Formula, Symmetry, Case, Functional, Result
Y5AlN6, P31m, -, HSE06@PBE, calculated minimum direct band gap 2.722 eV
Zr2CaSrO6, P4/mmm, -, PBE, E_f -3.20 eV per atom
Al2Ga3InN6, P3m1, (0001) plane strained biaxially by +0.75%, PBE0@PBE, calculated band gap 2.86 eV
delta-AlLiO2, -, -, PBEsol, static k value 14.4
SrBaTi2O6, P4/mmm, -1% biaxial strain in the (001) plane, rigid-ion Morse (force field), strain energy Es 1.837 meV per atom; half-trace of the in-plane stress tensor (compression negative) -2.416 GPa
RuCuAl, F-43m, -, r²SCAN, cell volume per atom 14.9 Å³/atom
Ga2CaSe4, I-4, -, LDA, "single-crystal elastic constant C33 30.36 GPa; single-crystal elastic constant C44 18.82 GPa; ν_VRH 0.279; longitudinal sound speed in the polycrystalline material 3.421 km s⁻¹; speed of sound (shear waves, polycrystal) 1.895 km s⁻¹; elastic Debye temperature θD 215.9 K"
InCuPI, I212121, -, PET-OMat-S (machine-learned potential), lowest q = 0 optical phonon frequency ν_opt (minus sign if imaginary) 49.37 1/cm